r2SCAN+rVV10 gives Bi32Ca15GeO64 (C2/m) a magnetic moment of 0.00 μB per atom.
r2SCAN+rVV10 gives LaNi2In2 (C2/m) a magnetic moment of 0.00 μB per atom.
r2SCAN+rVV10 gives ordered In0.5Al0.5Bi (I-42d) a magnetic moment of 0.00 μB per atom.
r²SCAN predicts that MnO4Se5Th4 (I4/mmm) has a magnetic moment of 0.00 μB per atom.
r²SCAN gives Cu2SmSn2 (P4/nmm) (remark: 4f moments left out) a magnetic moment of 0.00 μB per atom.
HSE06+D3 predicts that BrOSb (P4/nmm) has a magnetic moment of 0.00 μB per atom.
r²SCAN predicts that Mg3Pd2Sc3 (P4/mmm) has a magnetic moment of 0.00 μB per atom.
r²SCAN predicts that In4Sb2O9 (Pbam) has a magnetic moment of 0.00 μB per atom.
r2SCAN+U gives Cu7NiCr8O32 (P-1) (remark: the magnetic order is undecided) a magnetic moment of 0.06 μB per atom.
r2SCAN+U predicts that Cs3RaCu4(SO4)8 (P1) (remark: the magnetic order is undecided) has a magnetic moment of 0.06 μB per atom.
r²SCAN predicts that W2N3 (P63/mmc) has a magnetic moment of 0.00 μB per atom.
r²SCAN gives Rh2Te3 (R-3c) a magnetic moment of 0.00 μB per atom.
r2SCAN+rVV10 predicts that NiAsSe3 (C2/m) has a magnetic moment of 0.00 μB per atom.
r²SCAN gives La5Pb3 (P63/mcm) a magnetic moment of 0.37 μB per atom.
r²SCAN predicts that Heusler CuNi2Sn has a magnetic moment of 0.00 μB per atom.
r2SCAN+U gives KMnO2 (C2/m) a magnetic moment of 0.00 μB per atom.